First-principles data

r2SCAN meta-GGA gives orthorhombic perovskite calcium manganite a volume of 10.2 Å³ per atom.
HSE06 hybrid DFT gives α-manganese(II,III) oxide (temperature: 300) (remark: without scattering by spins) a lattice thermal conductivity in its best direction at 300 K by the Boltzmann equation in HSE06 of 15.52 W/(m K), a mean lattice thermal conductivity with one isotope of each element at 300 K by the Boltzmann equation in HSE06 of 12.99 W/(m K), a lattice thermal conductivity along a at 300 K by the Boltzmann equation in HSE06 of 15.52 W/(m K), a lattice thermal conductivity along b at 300 K by the Boltzmann equation in HSE06 of 15.52 W/(m K) and a lattice thermal conductivity along c at 300 K by the Boltzmann equation in HSE06 of 7.91 W/(m K). Experimentally, Mn3O4 (I41/amd) has a thermal conductivity of 7.23 W/(m K) (ceramic, 310.9 K, bulk density 4.21 g/cm3, not fully dense).